Simulation summary

According to r²SCAN shifted to the HSE06 gap + spin-orbit coupling, Ca2AuAs [Fm-3m] has an absorption coefficient at 589 nm from direct transitions of 64 per μm and a theoretical maximum power conversion efficiency of a 0.5 μm thick solar cell from direct absorption of 0.1 %.

According to r²SCAN+rVV10 shifted to the HSE06 gap, vacancy-ordered double perovskite rubidium hexachloropalladate(IV) has an absorption coefficient at 589 nm from direct transitions of 0.00 per μm and a theoretical maximum power conversion efficiency of a 0.5 μm thick solar cell from direct absorption of 6.2 %.

According to r²SCAN shifted to the HSE06 gap + spin-orbit coupling, Rb2CaPuO6 [Fm-3m] has an absorption coefficient at 589 nm from direct transitions of 0.00 per μm and a theoretical maximum power conversion efficiency of a 0.5 μm thick solar cell from direct absorption of 17.9 %.

According to r²SCAN shifted to the HSE06 gap, PtGeTe [P213] has an absorption coefficient at 589 nm from direct transitions of 56 per μm and a theoretical maximum power conversion efficiency of a 0.5 μm thick solar cell from direct absorption of 11.3 %.

At the r²SCAN+rVV10 shifted to the HSE06 gap level, Sr2AuP [Fm-3m] shows an absorption coefficient at 589 nm from direct transitions of 48 per μm and a theoretical maximum power conversion efficiency of a 0.5 μm thick solar cell from direct absorption of 19.7 %.

At the r²SCAN+rVV10 shifted to the HSE06 gap level, RbK2P [Fm-3m] shows an absorption coefficient at 589 nm from direct transitions of 3.9 per μm and a theoretical maximum power conversion efficiency of a 0.5 μm thick solar cell from direct absorption of 24.0 %.

According to r²SCAN shifted to the HSE06 gap, NaThCoH6 [F-43m] has an absorption coefficient at 589 nm from direct transitions of 0.00 per μm and a theoretical maximum power conversion efficiency of a 0.5 μm thick solar cell from direct absorption of 12.6 %.

At the r²SCAN shifted to the HSE06 gap level, Cs4NaPu3O12 [Im-3m] shows an absorption coefficient at 589 nm from direct transitions of 0.00 per μm and a theoretical maximum power conversion efficiency of a 0.5 μm thick solar cell from direct absorption of 11.6 %.